DFT results

With r²SCAN+rVV10, we obtain for KVS₃ (P2₁/m) a shortest V–S bond length of 2.07 Å and a shortest K–S bond length of 3.22 Å.
Calculations on LiInBr₂ (Pnma) with r²SCAN+rVV10 yield a shortest Li–Br bond length of 2.52 Å and a shortest In–Br bond length of 3.14 Å.